Computed values

hybrid DFT (HSE06) run on diamond cubic silicon, Pt_{Si} center, charge +1, spin 1/2, about C3v symmetry, nucleus: Si with 4 Si at 2.35 to 2.36 Å, 5.88 Å from the atom with the most spin, mean of 3 alike (remark: the isotropic part lacks core polarization) finished: A_iso(²⁹Si) = -4.59 MHz, anisotropic ²⁹Si hyperfine constant b (A∥ = a + 2b) = -1.37 MHz
r2SCAN on HSE06 geometries run on 4H-silicon carbide, O_{i}-C_{i} complex, 4H polytype, charge -1, spin 1/2, about Cs symmetry, nucleus: Si with 4 C at 1.82 to 1.93 Å and 1 O at 1.93 Å, 1.82 Å from the atom with the most spin (remark: the isotropic part lacks core polarization) finished: A_iso(²⁹Si) = 31.6 MHz, anisotropic ²⁹Si hyperfine constant b (A∥ = a + 2b) = 0.59 MHz
hybrid DFT (HSE06) run on β-Si3N4 in P63/m, Sn on Si's site, charge -1, spin 1/2, about Cs symmetry, nucleus: Si with 4 N at 1.68 to 1.76 Å, 3.07 Å from the atom with the most spin, mean of 2 alike (remark: this charge is never the stable one; the isotropic part lacks core polarization) finished: A_iso(²⁹Si) = 7.33 MHz, anisotropic ²⁹Si hyperfine constant b (A∥ = a + 2b) = -0.47 MHz
PBEsol on HSE06 geometries run on low quartz (silicon dioxide), H_{i}-Ga_{Si} complex, charge +1, spin 1/2, about C1 symmetry, nucleus: Si with 4 O at 1.58 to 1.70 Å, 1.7 Å from the atom with the most spin (remark: HSE06, which gave the structure, may spread the hole too far; the isotropic part lacks core polarization) finished: A_iso(²⁹Si) = 21.5 MHz, anisotropic ²⁹Si hyperfine constant b (A∥ = a + 2b) = 0.20 MHz